Calculated properties

## underdense amorphous InGaZnO4 of density 5.24 g/cm³, O atom (bonded to 2 In and 1 Ga at 1.84 to 2.19 Å), defect-free, melt-quenched sample 8
LAK on r2SCAN geometries results
remark: such values missed their lab check; a learned potential made the glass
electric quadrupole coupling constant C_Q of the O-17 nucleus: 4.20 MHz

## amorphous phase of In-Ga-Zn-O with 4:2:3 cation stoichiometry, O atom (bonded to 1 In, 2 Ga and 1 Zn; 3.03 Å from the defect) at interstitial H (charge +1; as a hydroxyl; nearest metals Zn at 2.5 Å, Zn at 2.5 Å, In at 2.5 Å, Ga at 2.8 Å and Ga at 2.8 Å)
LAK on r2SCAN geometries results
remark: such values missed their lab check; a learned potential made the glass
electric quadrupole coupling constant C_Q of the O-17 nucleus: 2.53 MHz

## amorphous oxide of In and Ga in the atomic ratio 1:1, O atom (bonded to 1 In and 2 Ga; 3.65 Å from the defect) at an O vacancy holding one H (charge -1; as H on metal; the missing O was bonded to 4 In; nearest metals In at 2.1 Å, In at 2.3 Å, In at 2.3 Å, In at 2.6 Å and Ga at 3.1 Å)
LAK on r2SCAN geometries results
remark: such values missed their lab check; a learned potential made the glass; it may ionize in a larger cell; metals trap two of the electrons, and in HSE06 such forms are almost never as stable as charge +1
electric quadrupole coupling constant C_Q of the O-17 nucleus: 3.10 MHz

## amorphous phase of In-Ga-Zn-O with 2:1:3 cation stoichiometry, O atom (bonded to 2 In, 1 Ga and 1 Zn; 3.47 Å from the defect) at an O vacancy holding two H (charge +2; as one H on metal and a hydroxyl; the missing O was bonded to 1 In and 3 Zn; nearest metals Zn at 1.7 Å, Zn at 2.2 Å, Zn at 2.2 Å, In at 2.5 Å and Zn at 3.0 Å)
HSE06 on r2SCAN geometries results
remark: such values missed their lab check; a learned potential made the glass
electric quadrupole coupling constant C_Q of the O-17 nucleus: -2.83 MHz

## amorphous phase of In-Ga-Zn-O with 1:3:6 cation stoichiometry, O atom (bonded to 2 Ga and 2 Zn; 2.80 Å from the defect) at an O vacancy holding one H (charge +1; as H on metal; the missing O was bonded to 2 Ga and 1 Zn; nearest metals Ga at 1.8 Å, Zn at 2.3 Å, Ga at 2.3 Å, Zn at 3.1 Å and Ga at 3.1 Å)
r2SCAN meta-GGA results
remark: such values missed their lab check; a learned potential made the glass
electric quadrupole coupling constant C_Q of the O-17 nucleus: -2.12 MHz
quadrupole asymmetry parameter η: 0.51

## amorphous phase of In-Ga-Zn-O with 2:1:2 cation stoichiometry, O atom (neighbours In at 2.11 Å (which has 6 O), In at 2.11 Å (6 O), In at 2.14 Å (5 O); 3.44 Å from the defect) at interstitial H (charge -1; as H on metal; nearest metals In at 1.9 Å, In at 2.0 Å, Zn at 3.1 Å, Zn at 3.2 Å and In at 3.3 Å)
LAK on r2SCAN geometries results
remark: such values missed their lab check; a learned potential made the glass; the structure isn't a minimum in HSE06; usually not the lowest form at this charge
electric quadrupole coupling constant C_Q of the O-17 nucleus: 4.38 MHz
quadrupole asymmetry parameter η: 0.18

## a-Ga2O3, O atom (bonded to 3 Ga; 2.78 Å from the defect) at an O vacancy holding one H (charge +1; as H on metal; the missing O was bonded to 3 Ga; nearest metals Ga at 1.8 Å, Ga at 2.0 Å, Ga at 2.3 Å, Ga at 3.1 Å and Ga at 3.2 Å)
LAK on r2SCAN geometries results
remark: such values missed their lab check; a learned potential made the glass
electric quadrupole coupling constant C_Q of the O-17 nucleus: 4.94 MHz

## amorphous phase of In-Ga-Zn-O with 1:2:1 cation stoichiometry, O atom (bonded to 1 In and 2 Ga; 3.09 Å from the defect) at an O vacancy (charge +2; the missing O was bonded to 1 In and 2 Ga; nearest metals Ga at 2.0 Å, In at 2.4 Å, Ga at 2.6 Å, Zn at 2.6 Å and In at 3.2 Å)
r2SCAN meta-GGA results
remark: such values missed their lab check; a learned potential made the glass; includes a lasting rearrangement of the glass
electric quadrupole coupling constant C_Q of the O-17 nucleus: 4.58 MHz
quadrupole asymmetry parameter η: 0.54

## amorphous oxide of In and Ga in the atomic ratio 1:2, O atom (bonded to 1 In and 3 Ga at 1.87 to 2.53 Å), defect-free, melt-quenched sample 1
HSE06 on r2SCAN geometries results
remark: such values missed their lab check; a learned potential made the glass
electric quadrupole coupling constant C_Q of the O-17 nucleus: 4.24 MHz

## amorphous oxide of In and Zn in the atomic ratio 2:1, O atom (bonded to 3 In and 1 Zn; 3.54 Å from the defect) at interstitial H (charge +1; as a hydroxyl; nearest metals Zn at 2.3 Å, In at 2.6 Å, In at 2.7 Å, In at 2.8 Å and In at 2.8 Å)
HSE06 on r2SCAN geometries results
remark: such values missed their lab check; a learned potential made the glass
electric quadrupole coupling constant C_Q of the O-17 nucleus: -3.62 MHz

## amorphous phase of In-Ga-Zn-O with 1:1:2 cation stoichiometry, O atom (bonded to 2 In and 2 Zn; 3.00 Å from the defect) at an O vacancy (charge +2; the missing O was bonded to 2 In and 2 Zn; nearest metals Zn at 2.1 Å, In at 2.1 Å, In at 2.5 Å, Zn at 2.7 Å and Zn at 3.3 Å)
LAK on r2SCAN geometries results
remark: such values missed their lab check; a learned potential made the glass
electric quadrupole coupling constant C_Q of the O-17 nucleus: -1.61 MHz

## amorphous phase of In-Ga-Zn-O with 1:3:2 cation stoichiometry, O atom (bonded to 1 In, 1 Ga and 1 Zn; 3.87 Å from the defect) at interstitial H (charge -1; as a hydroxyl; nearest metals Ga at 2.3 Å, Zn at 2.6 Å, Ga at 2.7 Å, Zn at 2.9 Å and Zn at 3.3 Å)
r2SCAN meta-GGA results
remark: such values missed their lab check; a learned potential made the glass; metals trap two of the electrons, and in HSE06 such forms are almost never as stable as charge +1
electric quadrupole coupling constant C_Q of the O-17 nucleus: 5.39 MHz
quadrupole asymmetry parameter η: 0.26

## amorphous In-Ga-Zn oxide (In:Ga:Zn = 2:2:1), O atom (bonded to 2 In, 1 Ga and 1 Zn at 1.92 to 2.35 Å), defect-free, quenched sample 3
r2SCAN meta-GGA results
remark: such values missed their lab check; a learned potential made the glass
electric quadrupole coupling constant C_Q of the O-17 nucleus: -2.90 MHz
quadrupole asymmetry parameter η: 0.63

## amorphous phase of In-Ga-Zn-O with 2:1:1 cation stoichiometry, O atom (bonded to 4 In at 2.08 to 2.47 Å), defect-free, melt-quenched sample 1
r2SCAN meta-GGA results
remark: such values missed their lab check; a learned potential made the glass
electric quadrupole coupling constant C_Q of the O-17 nucleus: 2.88 MHz
quadrupole asymmetry parameter η: 0.25

## amorphous phase of In-Ga-Zn-O with 3:1:2 cation stoichiometry, O atom (bonded to 2 In and 2 Ga at 1.91 to 2.43 Å), defect-free, melt-quenched sample 7
r2SCAN with semicore states results
remark: such values missed their lab check; a learned potential made the glass
electric quadrupole coupling constant C_Q of the O-17 nucleus: 4.68 MHz

## amorphous In-Ga-Zn oxide (In:Ga:Zn = 10:1:1), O atom (of a hydroxyl; neighbours In at 2.08 Å (which has 5 O), In at 2.12 Å (5 O); H at 1.008 Å; 1.01 Å from the defect) at interstitial H (charge -1; as a hydroxyl; nearest metals In at 2.6 Å, In at 2.6 Å, In at 2.8 Å, In at 2.9 Å and In at 3.0 Å)
HSE06 on r2SCAN geometries results
remark: such values missed their lab check; a learned potential made the glass; it may ionize in a larger cell; metals trap two of the electrons, and in HSE06 such forms are almost never as stable as charge +1; includes a lasting rearrangement of the glass
electric quadrupole coupling constant C_Q of the O-17 nucleus: 5.71 MHz
quadrupole asymmetry parameter η: 0.67

## amorphous phase of In-Ga-Zn-O with 2:3:1 cation stoichiometry, O atom (bonded to 1 In, 1 Ga and 1 Zn; to 2 In, 1 Ga and 1 Zn without the defect; 2.98 Å from the defect) at an O vacancy (charge 0; the missing O was bonded to 1 In, 1 Ga and 1 Zn; nearest metals Ga at 1.4 Å, Zn at 2.0 Å, In at 2.0 Å, In at 3.3 Å and Zn at 3.4 Å)
HSE06 on r2SCAN geometries results
remark: such values missed their lab check; a learned potential made the glass
electric quadrupole coupling constant C_Q of the O-17 nucleus: 4.89 MHz

## amorphous phase of In-Ga-Zn-O with 3:1:1 cation stoichiometry, O atom (bonded to 1 In and 3 Zn; 3.98 Å from the defect) at interstitial H (charge +1; as a hydroxyl; nearest metals In at 2.6 Å, Zn at 2.7 Å, In at 2.7 Å, Ga at 2.7 Å and In at 2.8 Å)
HSE06 on r2SCAN geometries results
remark: such values missed their lab check; a learned potential made the glass; the sign means little, as η is near 1
electric quadrupole coupling constant C_Q of the O-17 nucleus: -3.24 MHz

## amorphous oxide of Ga and Zn in the atomic ratio 1:1, O atom (bonded to 2 Ga and 2 Zn at 1.86 to 2.32 Å), defect-free, melt-quenched sample 2
r2SCAN meta-GGA results
remark: such values missed their lab check; a learned potential made the glass; the sign means little, as η is near 1
electric quadrupole coupling constant C_Q of the O-17 nucleus: -3.33 MHz
quadrupole asymmetry parameter η: 0.99

## amorphous oxide of In and Ga in the atomic ratio 2:1, O atom (bonded to 3 In and 1 Ga; 3.59 Å from the defect) at interstitial H (charge +1; as a hydroxyl; nearest metals In at 2.6 Å, In at 2.6 Å, In at 2.9 Å, In at 3.2 Å and Ga at 3.4 Å)
HSE06 on r2SCAN geometries results
remark: such values missed their lab check; a learned potential made the glass
electric quadrupole coupling constant C_Q of the O-17 nucleus: -2.03 MHz

## amorphous phase of In-Ga-Zn-O with 1:4:1 cation stoichiometry, O atom (bonded to 3 Ga; 3.72 Å from the defect) at an O vacancy holding one H (charge -1; as H on metal; the missing O was bonded to 1 In and 2 Ga; nearest metals Ga at 1.7 Å, In at 1.8 Å, Ga at 2.3 Å, Ga at 3.2 Å and Ga at 3.3 Å)
LAK on r2SCAN geometries results
remark: such values missed their lab check; a learned potential made the glass; metals trap two of the electrons, and in HSE06 such forms are almost never as stable as charge +1
electric quadrupole coupling constant C_Q of the O-17 nucleus: 6.12 MHz

## amorphous oxide of In and Ga in the atomic ratio 3:1, O atom (bonded to 3 In; 2.04 Å from the defect) at interstitial H (charge -1; as a hydroxyl; nearest metals In at 2.6 Å, In at 2.7 Å, In at 2.8 Å, In at 2.9 Å and In at 3.1 Å)
HSE06 on r2SCAN geometries results
remark: such values missed their lab check; a learned potential made the glass; it may ionize in a larger cell; metals trap two of the electrons, and in HSE06 such forms are almost never as stable as charge +1
electric quadrupole coupling constant C_Q of the O-17 nucleus: 4.04 MHz

## amorphous In-Zn oxide (In:Zn = 1:1), O atom (bonded to 2 In and 2 Zn at 1.90 to 2.21 Å), defect-free, quenched sample 1
LAK on r2SCAN geometries results
remark: such values missed their lab check; a learned potential made the glass
electric quadrupole coupling constant C_Q of the O-17 nucleus: 2.54 MHz

## amorphous oxide of In and Ga in the atomic ratio 1:5, O atom (bonded to 4 Ga at 1.87 to 2.15 Å), defect-free, melt-quenched sample 1
HSE06 on r2SCAN geometries results
remark: such values missed their lab check; a learned potential made the glass
electric quadrupole coupling constant C_Q of the O-17 nucleus: 3.77 MHz

## amorphous In-Ga-Zn oxide (In:Ga:Zn = 1:1:4), O atom (bonded to 1 In and 3 Zn; 3.01 Å from the defect) at an O vacancy holding one H (charge +1; as H on metal; the missing O was bonded to 4 Zn; nearest metals Zn at 2.0 Å, Zn at 2.0 Å, Zn at 2.0 Å, Zn at 3.0 Å and Zn at 3.4 Å)
HSE06 on r2SCAN geometries results
remark: such values missed their lab check; a learned potential made the glass
electric quadrupole coupling constant C_Q of the O-17 nucleus: 3.82 MHz

## amorphous phase of In-Ga-Zn-O with 4:1:1 cation stoichiometry, O atom (bonded to 3 In and 1 Ga; 2.63 Å from the defect) at interstitial H (charge -1; as a hydroxyl; nearest metals Zn at 2.3 Å, In at 2.5 Å, In at 2.6 Å, In at 2.6 Å and In at 2.8 Å)
r2SCAN meta-GGA results
remark: such values missed their lab check; a learned potential made the glass; it may ionize in a larger cell; metals trap two of the electrons, and in HSE06 such forms are almost never as stable as charge +1
electric quadrupole coupling constant C_Q of the O-17 nucleus: 2.70 MHz
quadrupole asymmetry parameter η: 0.44